{"formula": "LiSbBr4", "sg": "P2/m", "xc": "r2SCAN+rVV10", "nearest neighbours (Li–Br) [Å]": 2.73, "nearest neighbours (Sb–Br) [Å]": 2.77}
{"formula": "Nb5V", "sg": "#65", "xc": "DFT (r2SCAN)", "nearest neighbours (Nb–Nb) [Å]": 2.81, "nearest neighbours (Nb–V) [Å]": 2.81}
{"formula": "MgIrGe2", "sg": "#63", "xc": "DFT (r2SCAN)", "nearest neighbours (Ir–Ge) [Å]": 2.56, "nearest neighbours (Mg–Ir) [Å]": 2.65}
{"formula": "GaCrTe3", "sg": "#62", "xc": "r2SCAN+rVV10", "nearest neighbours (Ga–Te) [Å]": 2.58, "nearest neighbours (Cr–Te) [Å]": 2.75}
{"formula": "NaAgNpBr6", "sg": "#163", "xc": "r2SCAN+rVV10", "nearest neighbours (Np–Br) [Å]": 2.77, "nearest neighbours (Ag–Br) [Å]": 2.85, "nearest neighbours (Na–Br) [Å]": 2.91}
{"formula": "rubidium copper trichloride", "sg": "#15", "xc": "r2SCAN+U+rVV10", "nearest neighbours (Cu–Cl) [Å]": 2.29, "nearest neighbours (Rb–Cl) [Å]": 3.34}
{"formula": "LaRhAsF", "sg": "#129", "xc": "DFT (r2SCAN)", "nearest neighbours (Rh–As) [Å]": 2.48, "nearest neighbours (La–F) [Å]": 2.59}
{"formula": "OsBr6Cl", "sg": "#15", "xc": "r2SCAN+rVV10", "nearest neighbours (Br–Cl) [Å]": 2.43, "nearest neighbours (Os–Br) [Å]": 2.43}